MnZr$_2$Hf$_6$ (space group No. 189) | r2SCAN | net spin moment 0.00 μ_B/atom